Computed values

Q: What does r2SCAN give for SrSn3 (R-3m)?
A: The V/N is 29.7 Å³ per atom.

Q: What does Boltzmann equation in the hybrid HSE06 give for Y4NiMn3O12 (P-1) (temperature: 300) (remark: without scattering by spins, k-mesh untested)?
A: The average κL at 300 K (HSE06, BTE) is 5.39 W/(m K), the HSE06-BTE phonon thermal conductivity at 300 K, minimised over all directions is 4.87 W/(m K) and the κph anisotropy ratio (max/min, 300 K, HSE06-BTE) is 1.21.

Q: What does r2SCAN+rVV10 give for Ga2BiP (I-42d)?
A: The largest eigenvalue of κ_lat (r2SCAN, phonon BTE, T = 300 K) is 13.10 W/(m K) and the isotope effect P = κ_pure/κ_nat − 1 on the lattice thermal conductivity at 300 K in vdW-corrected r2SCAN is 1.22 %.

Q: What does G₀W₀@r2SCAN give for Al₂InN₃ (#36)?
A: The G0W0 onset of fast impact ionisation for electrons is 10.19 eV, the calculated G0W0 quasiparticle gap used in the ionisation rate calculation is 3.96 eV, the G0W0 onset of fast hole-initiated impact ionisation is 11.7 eV and the G_0W_0 lifetime τe at E − E_CBM = 15 eV is 1.43 fs.

Q: What does r2SCAN+rVV10 give for the (100) surface of BaLaCuTe3 (Pnma) (remark: perhaps lowered by a distortion)?
A: The surface energy per unit area is 0.59 J m⁻².

Q: What does r2SCAN+U give for Sr2FeUO6 (P21/c)?
A: The E_form is -3.08 eV per atom.

Task: estimate the AMSET (on HSE06's bands) result for CeCu₂S₄Tl₂ (#12) (wavelength: 850, thickness: 1500, diameter: 30, bias: 3, gap: HSE06, bands: hse06).
Answer: μn (photodiode) 0.4 cm2/V·s and hole mobility in the photodiode 3.4 cm2/V·s

Q: What does HSE06 give for Ga2GeS (I-42d)?
A: The V/N is 22.3 Å³ per atom.

Q: What does perturbation theory (r2SCAN) give for InSbS3 (P21/m)?
A: The electronic relative permittivity εel provided to AMSET is 10.4.

Q: What does r2SCAN give for CaCu₃Ga₂ (#65)?
A: The mass density is 6.48 g/cm^3, the decomposition energy (negative if stable) is 7 meV per atom, the cohesive energy per atom is 3.53 eV per atom and the electronic DOS g(EF) is 0.38 per eV per atom.

Q: What does strained cells' levels (r2SCAN, without spin-orbit coupling) give for Bi₂SSe₂ (#166)?
A: The valence-band deformation potential is 4.7 eV.

Task: estimate the PBE0 result for CsPbLaF6 (I4mm).
Answer: ε∞ 2.45, frequency of the lowest-lying optic mode at the zone centre 45 1/cm and maximum phonon frequency ω_max at Γ (with NAC) 376 1/cm

Q: What does TASK give for Ga₂O₄Zn spinel?
A: The calculated energy difference ΔEg between the smallest direct and fundamental band gaps in TASK is 0.17 eV.

Task: estimate the PBEsol result for calcite LuBO3 (R-3c) (temperature: 300).
Answer: phonon contribution to the thermal conductivity along c at 300 K (Peierls–Boltzmann equation, GGA-PBEsol) 7.99 W/(m K)

Q: What does r2SCAN give for a BeCdSe₂(120) slab (#33)?
A: The surface energy per unit area is 0.39 J m⁻².

Task: estimate the r2SCAN result for Zr2NiGe2 (C2/m).
Answer: E_form -0.85 eV per atom

Q: What does a photodiode's simulation (drift-diffusion, with HSE06's gap and AMSET on r2SCAN's bands) give for Mg₃S₂Se (#164) (wavelength: 213, thickness: 1200, diameter: 40, bias: 3, gap: HSE06, bands: semilocal)?
A: The photodetector bandwidth is 9.83 GHz, the QE at 213 nm is 100 %, the bandwidth × quantum efficiency is 9.83 GHz and the photocurrent density at saturation is 1144.3 A/cm².

Q: What does r2SCAN give for an AlNbTi₂(221) slab (#63)?
A: The surface energy per unit area is 2.13 J m⁻².

Q: What does Boltzmann equation in r2SCAN+U give for orthorhombic As₂Ni₃O₈?
A: The proportion of κ_lat due to intermode phonon tunnelling at 300 K (Boltzmann transport, r²SCAN+U) is 2.95 % and the r2SCAN+U average phonon linewidth-to-frequency ratio at 300 K is 1.3 %.

Q: What does r2SCAN give for an Al₉Na₂Pt₃(111) slab (#63)?
A: The surface energy per unit area is 1.21 J m⁻².

Q: What does HSE06 give for Ba3Ti3O6(BO3)2 (P-62m)?
A: The calculated minimum direct energy gap is 4.15 eV.

Q: What does r2SCAN give for Ca₂GeRh₃ (#166)?
A: The mass density is 7.27 g/cm^3, the decomposition energy (negative if stable) is -32 meV per atom, the cohesive energy per atom is 4.74 eV per atom and the electronic DOS g(EF) is 0.48 per eV per atom.

Q: What does r2SCAN's bands fitted to HSE06's (with spin-orbit coupling) give for ZnInPS (R3m)?
A: The HSE06 band gap of the underlying bands, including spin–orbit coupling is 1.65 eV.

Task: estimate the r2SCAN result for AcRh₆Sn₄ (#187).
Answer: bulk elastic modulus 153 GPa

Q: What does r2SCAN give for S₄Sc₂Zn (#227)?
A: The calculated bandgap energy is 0.93 eV.
Experimentally, it has a band gap of 2.1 eV (spinel).

Q: What does r2SCAN give for Fe5Ga3 (I4/mmm)?
A: The mass density is 7.98 g/cm^3, the decomposition energy (negative if stable) is 89 meV per atom, the cohesive energy per atom is 4.01 eV per atom and the electronic DOS g(EF) is 0.46 per eV per atom.

Task: estimate the r2SCAN result for CuInGeS4 (I-4).
Answer: bulk elastic modulus 44 GPa

Task: estimate the r2SCAN result for Cu₇S₄ (#62).
Answer: E_form -0.24 eV per atom

Q: What does the bands' velocities (r2SCAN, with PBEsol's spin-orbit correction) give for Rh5Pt4 (I4/mmm)?
A: The ħω_p (r2SCAN, incl. any SOC correction) is 5.86 eV.

Q: What does Boltzmann equation in r2SCAN give for zinc-blende BP (F-43m)?
A: The off-diagonal share of the lattice thermal conductivity at 300 K from r2SCAN Boltzmann transport is 0.00 %, the max-to-min anisotropy ratio of the phonon thermal conductivity at 300 K from r²SCAN BTE calculations is 1.00, the worst-direction phonon thermal conductivity kph at 300 K (Boltzmann transport, r2SCAN) is 470.26 W/(m K), the r2SCAN BTE mode-averaged phonon linewidth normalized by frequency at 300 K is 0.10 % and the κl,avg at T = 300 K (r²SCAN) is 470.0 W/(m K).
When it is measured, the thermal conductivity is 4.6 W/(cm K) (zincblende).

Task: estimate the r2SCAN+rVV10 result for O₅Pb₃Ti (#25).
Answer: V/N 15.9 Å³ per atom

Task: estimate the PBEsol result for FePd₈ (#139).
Answer: ρel-ph (T = 300 K, lowest-resistivity direction) 5.65 μΩ·cm